Simulation summary

Compound & Symmetry & System & Method & Remark & Result \\
\hline
InGeTe3 & P21/m & (010) surface, 8.5 Å film & PBEsol & - & density of states within about 0.2 eV of the Fermi level 0.395 states/eV per atom \\
BiUTe & P4/nmm, #129 & (001) facet, 8.9-Å-thick slab & LDA & - & density of states within about 0.2 eV of the Fermi level 3.428 states/eV per atom; spin polarisation near the Fermi level 92.71 %; largest spin moment on one atom 2.439 μB \\
LaCuNiGe2 & P4/nmm & - & r²SCAN+rVV10 & - & density of states within about 0.2 eV of the Fermi level 0.400 states/eV per atom \\
Ir$_{2}$Nb$_{2}$Mg & P4/mbm, #127 & (100) facet, 7.6-Å-thick slab & r²SCAN & - & density of states within about 0.2 eV of the Fermi level 0.990 states/eV per atom \\
IrCo2Al & - & (110) film, about 7 Å thick & SOGGA & - & density of states within about 0.2 eV of the Fermi level 1.309 states/eV per atom; spin polarisation near the Fermi level -14.74 %; largest spin moment on one atom 0.675 μB \\
Ir$_{5}$Ti$_{4}$Sc & P4/mmm, #123 & - & HSEsol & - & density of states within about 0.2 eV of the Fermi level 0.508 states/eV per atom \\
Rh$_{6}$Hf$_{2}$C & Fm$\bar{3}$m, #225 & (111) facet, 4.6-Å-thick slab & HSE06 & doubtful & density of states within about 0.2 eV of the Fermi level 0.792 states/eV per atom \\
Mo$_{2}$Ti & P$\bar{3}$m1, #164 & (11$\bar{2}$0) facet, 8.8-Å-thick slab & r²SCAN & - & density of states within about 0.2 eV of the Fermi level 1.058 states/eV per atom \\
Co3Pd & - & (0001) film, about 8 Å thick, with W for the outermost Pd & TM & - & density of states within about 0.2 eV of the Fermi level 1.181 states/eV per atom; spin polarisation near the Fermi level -39.49 %; largest spin moment on one atom 1.422 μB \\
AgAu$_{3}$Sc$_{2}$ & P4mm, #99 & (110) facet, 5.0-Å-thick slab & r²SCAN & - & density of states within about 0.2 eV of the Fermi level 0.809 states/eV per atom \\
Cd$_{3}$Ni & Pm$\bar{3}$m, #221 & (111) facet, 7.1-Å-thick slab & r²SCAN & doubtful & density of states within about 0.2 eV of the Fermi level 0.637 states/eV per atom \\
GaPt$_{2}$Mg$_{4}$Si & P$\bar{6}$m2, #187 & (11$\bar{2}$0) facet, 10.8-Å-thick slab & v2-sregTM & - & density of states within about 0.2 eV of the Fermi level 0.276 states/eV per atom \\
WZrPdSe$_{6}$ & Cm, #8 & - & r²SCAN+D3(BJ) & - & density of states within about 0.2 eV of the Fermi level 0.205 states/eV per atom \\
RuWV$_{4}$ & - & (110)-oriented film, roughly 8 Å in thickness, outermost Ru sites occupied by Fe & r²SCAN & - & density of states within about 0.2 eV of the Fermi level 0.902 states/eV per atom \\
AlCuNi$_{2}$ & I$\bar{4}$m2, #119 & (100) facet, 5.3-Å-thick slab & r²SCAN & - & density of states within about 0.2 eV of the Fermi level 0.736 states/eV per atom \\
GaPtMg$_{2}$Sr & - & (100)-oriented film, roughly 9 Å in thickness, outermost Ga sites occupied by Si & PBEsol & doubtful & density of states within about 0.2 eV of the Fermi level 0.621 states/eV per atom \\
AlCu$_{8}$ & - & (100)-oriented film, roughly 8 Å in thickness, corresponding to a {110} face of the cubic parent & LDA & doubtful & density of states within about 0.2 eV of the Fermi level 0.282 states/eV per atom \\
Sc2RuAl3 & P63/mmc & (10-10) surface, 9.1 Å film & r²SCAN & - & density of states within about 0.2 eV of the Fermi level 0.727 states/eV per atom \\
CrWCN & P3m1 & - & r²SCAN & - & density of states within about 0.2 eV of the Fermi level 0.523 states/eV per atom; mean Fermi velocity 3.504 10⁵ m/s \\
V$_{2}$Nb & P6$_{3}$/mmc, #194 & (10$\bar{1}$0) facet, 4.4-Å-thick slab & r²SCAN & - & density of states within about 0.2 eV of the Fermi level 1.636 states/eV per atom \\
Bi$_{2}$Hg & P$\bar{3}$m1, #164 & (10$\bar{1}$0) facet, 7.8-Å-thick slab & r²SCAN+D4 & doubtful & density of states within about 0.2 eV of the Fermi level 0.435 states/eV per atom \\
Ga$_{6}$FeY$_{2}$ & Fm$\bar{3}$m, #225 & (111) facet, 19.8-Å-thick slab & r²SCAN & - & density of states within about 0.2 eV of the Fermi level 0.320 states/eV per atom; spin polarisation near the Fermi level -14.24 %; largest spin moment on one atom 2.645 μB \\
LaAgCuGe2 & I-4m2 & (100) surface, 6.4 Å film & LDA & doubtful & density of states within about 0.2 eV of the Fermi level 0.523 states/eV per atom \\
Bi$_{2}$AuMg$_{6}$ & P$\bar{6}$2m, #189 & (10$\bar{1}$0) facet, 19.8-Å-thick slab & HSE06 & - & density of states within about 0.2 eV of the Fermi level 0.131 states/eV per atom \\
TiPo & P6$_{3}$/mmc, #194 & (10$\bar{1}$0) facet, 12.9-Å-thick slab & PBEsol & - & density of states within about 0.2 eV of the Fermi level 0.948 states/eV per atom \\
InPd$_{2}$Y$_{2}$ & P4/mbm, #127 & (100) facet, 15.3-Å-thick slab & r²SCAN & - & density of states within about 0.2 eV of the Fermi level 0.567 states/eV per atom \\
InAg$_{2}$Au$_{3}$ & P2/m, #10 & (001) facet, 6.4-Å-thick slab & PBEsol & doubtful: the k-mesh, or the interpolation on it, may be too coarse & density of states within about 0.2 eV of the Fermi level 0.373 states/eV per atom \\
SnTe5 & - & (100) film, about 11 Å thick, with Se for the outermost Te & r²SCAN & - & density of states within about 0.2 eV of the Fermi level 0.606 states/eV per atom \\
LaBi3 & I4/mmm & (100) surface, 11.8 Å film & PBEsol & - & density of states within about 0.2 eV of the Fermi level 0.571 states/eV per atom \\
Ga$_{2}$InTe$_{4}$ & I$\bar{4}$2m, #121 & (101) facet, 16.3-Å-thick slab & r²SCAN & - & density of states within about 0.2 eV of the Fermi level 0.409 states/eV per atom \\
Al$_{2}$HfSc$_{4}$ & R$\bar{3}$m, #166 & (10$\bar{1}$1) facet, 8.2-Å-thick slab & LDA & - & density of states within about 0.2 eV of the Fermi level 1.675 states/eV per atom \\
In$_{2}$Ti & Cmmm, #65 & - & PBEsol & - & density of states within about 0.2 eV of the Fermi level 0.517 states/eV per atom \\